{"formula": "monoclinic HfO2", "sg": "P21/c", "case": "F on O's site next to interstitial H, charge +1, spin 1/2, on the O site with 3 Hf at a mean 2.08 Å, about C1 symmetry, nucleus: F with 3 Hf at 2.15 to 2.26 Å and 1 O at 2.47 Å, part of the defect, 3.9 Å from the atom with the most spin", "xc": "hybrid DFT (HSE06)", "remark": "this charge is never the stable one; in a test radical the isotropic part was over 25% off the all-electron value", "Fermi contact hyperfine constant for ¹⁹F [MHz]": -0.34, "anisotropic hf coupling A_aniso of ¹⁹F (A∥ = A_iso + 2A_aniso) [MHz]": 0.69}
{"formula": "silicon (Si)", "case": "pair made of F at an interstitial site and a substitutional As dopant, charge +1, spin 1/2, about Cs symmetry, nucleus: F with 2 Si at 1.73 to 1.84 Å, part of the defect, 1.84 Å from the atom with the most spin", "xc": "PBEsol on HSE06 geometries", "remark": "this charge is never the stable one; probably depends on the cell's size; rough, as it's sensitive to the k-mesh; in a test radical the isotropic part was over 25% off the all-electron value", "Fermi contact hyperfine constant for ¹⁹F [MHz]": 146, "anisotropic hf coupling A_aniso of ¹⁹F (A∥ = A_iso + 2A_aniso) [MHz]": 5.75}
{"formula": "4H-silicon carbide", "case": "pair made of a C vacancy and a F-on-C substitution, 4H polytype, charge +2, spin 1/2, on the quasi-cubic site of C and the quasi-cubic site of C, about C1 symmetry, nucleus: F with 2 Si at 1.88 to 1.90 Å, part of the defect, 3.73 Å from the atom with the most spin", "xc": "DD-PBE0 on HSE06 geometries", "remark": "rough, as it's sensitive to the k-mesh", "Fermi contact hyperfine constant for ¹⁹F [MHz]": -31.6, "anisotropic hf coupling A_aniso of ¹⁹F (A∥ = A_iso + 2A_aniso) [MHz]": 1.48}
{"formula": "quartz (silica)", "sg": "P3221, No. 154", "case": "pair made of F at an interstitial site and a F-on-O substitution, charge -1, spin 1/2, about C1 symmetry, nucleus: F with 1 Si at 1.67 Å, part of the defect, 2.8 Å from the atom with the most spin", "xc": "r²SCAN on HSE06 geometries", "remark": "this charge is never the stable one; in a test radical the isotropic part was over 25% off the all-electron value", "Fermi contact hyperfine constant for ¹⁹F [MHz]": 232, "anisotropic hf coupling A_aniso of ¹⁹F (A∥ = A_iso + 2A_aniso) [MHz]": 71.1}
{"formula": "monoclinic HZO (HfZrO4)", "sg": "Pc, No. 7", "case": "pair made of H at an interstitial site and a F-on-O substitution, polar orthorhombic phase, Hf and Zr in alternate (001) planes, charge -1, spin 1/2, on the O site with 1 Hf and 2 Zr at a mean 2.11 Å, about C1 symmetry, nucleus: F with 2 Hf at 2.08 to 2.68 Å, 1 H at 2.10 Å, 2 Zr at 2.15 to 2.50 Å and 1 O at 2.38 Å, part of the defect, 2.15 Å from the atom with the most spin", "xc": "r²SCAN on HSE06 geometries", "remark": "this charge is never the stable one; in a test radical the isotropic part was over 25% off the all-electron value", "Fermi contact hyperfine constant for ¹⁹F [MHz]": 48.4, "anisotropic hf coupling A_aniso of ¹⁹F (A∥ = A_iso + 2A_aniso) [MHz]": 23.1}
{"formula": "wurtzite GaN", "sg": "P63mc", "case": "F on N's site next to a vacancy of Ga, charge +2, spin 3/2, about Cs symmetry, nucleus: F with 3 Ga at 2.09 to 2.14 Å, part of the defect, 3.56 Å from the atom with the most spin", "xc": "DD-PBE0 on HSE06 geometries", "remark": "a state with opposed spins is lower; the ground state is unsure", "Fermi contact hyperfine constant for ¹⁹F [MHz]": -0.11, "anisotropic hf coupling A_aniso of ¹⁹F (A∥ = A_iso + 2A_aniso) [MHz]": 2.28, "∫(ρ↑ − ρ↓) dV over the atom's Voronoi cell [electrons]": 0.007}
{"formula": "Si2N2O", "sg": "Cmc21", "case": "F on O's site next to interstitial H, charge -1, spin 1/2, about Cs symmetry, nucleus: F with 2 Si at 1.90 to 1.94 Å, part of the defect, 1.9 Å from the atom with the most spin", "xc": "PBEsol on HSE06 geometries", "remark": "this charge is never the stable one; in a test radical the isotropic part was over 25% off the all-electron value", "Fermi contact hyperfine constant for ¹⁹F [MHz]": 241, "anisotropic hf coupling A_aniso of ¹⁹F (A∥ = A_iso + 2A_aniso) [MHz]": 124}
{"formula": "cassiterite (tin dioxide)", "case": "pair made of a Sn vacancy and a F-on-O substitution, charge -2, spin 1/2, about C1 symmetry, nucleus: F with 2 Sn at 2.05 to 2.07 Å, part of the defect, 4.54 Å from the atom with the most spin", "xc": "DD-PBE0 on HSE06 geometries", "Fermi contact hyperfine constant for ¹⁹F [MHz]": -0.10, "anisotropic hf coupling A_aniso of ¹⁹F (A∥ = A_iso + 2A_aniso) [MHz]": 0.79, "∫(ρ↑ − ρ↓) dV over the atom's Voronoi cell [electrons]": 0.000}
{"formula": "monoclinic zirconium dioxide", "sg": "P21/c, No. 14", "case": "pair made of H at an interstitial site and a F-on-O substitution, charge +1, spin 1/2, on the O site with 3 Zr at a mean 2.09 Å, about C1 symmetry, nucleus: F with 3 Zr at 2.21 to 2.29 Å, 1 H at 2.31 Å and 1 O at 2.49 Å, part of the defect, 2.23 Å from the atom with the most spin", "xc": "PBEsol on HSE06 geometries", "remark": "this charge is never the stable one; in a test radical the isotropic part was over 25% off the all-electron value", "Fermi contact hyperfine constant for ¹⁹F [MHz]": -2.21, "anisotropic hf coupling A_aniso of ¹⁹F (A∥ = A_iso + 2A_aniso) [MHz]": 3.23}
{"formula": "monoclinic IGZO (InGaZnO4)", "sg": "P2/m, No. 10", "case": "F at an interstitial site, Ga and Zn ordered in rows, charge +2, spin 3/2, about Cs symmetry, nucleus: F with 1 Ga at 1.92 Å and 2 Zn at 1.99 to 2.00 Å, part of the defect, 4.45 Å from the atom with the most spin", "xc": "r²SCAN on HSE06 geometries", "remark": "in a test radical the isotropic part was over 25% off the all-electron value", "Fermi contact hyperfine constant for ¹⁹F [MHz]": 6.62, "anisotropic hf coupling A_aniso of ¹⁹F (A∥ = A_iso + 2A_aniso) [MHz]": -15.2}
{"formula": "bixbyite In2O3", "sg": "Ia-3", "case": "F on O's site next to interstitial F, charge +1, spin 1/2, about C1 symmetry, nucleus: F with 3 In at 2.12 to 2.28 Å and 1 F at 2.41 Å, part of the defect, 4.31 Å from the atom with the most spin", "xc": "PBEsol on HSE06 geometries", "remark": "in a test radical the isotropic part was over 25% off the all-electron value", "Fermi contact hyperfine constant for ¹⁹F [MHz]": -2.32, "anisotropic hf coupling A_aniso of ¹⁹F (A∥ = A_iso + 2A_aniso) [MHz]": 1.32}
{"formula": "wurtzite ZnO", "sg": "P63mc", "case": "F on O's site next to a vacancy of Zn, charge 0, spin 1/2, about C1 symmetry, nucleus: F with 3 Zn at 2.04 to 2.06 Å, part of the defect, 3.65 Å from the atom with the most spin", "xc": "PBEsol on HSE06 geometries", "remark": "in a test radical the isotropic part was over 25% off the all-electron value", "Fermi contact hyperfine constant for ¹⁹F [MHz]": -1.24, "anisotropic hf coupling A_aniso of ¹⁹F (A∥ = A_iso + 2A_aniso) [MHz]": 1.83}